DFT results

tetragonal NbMoFeRu3ZnSn (P4/nmm, no. 129) / PBEsol (remark: the magnetic order is undecided) / total magnetic moment per atom: 0.00 μ_B/atom
tetragonal Sr3NiO4 (I4/mmm, no. 139) / r2SCAN+U / mass density: 5.26 g/cc / decomposition energy (negative if stable): 175 meV per atom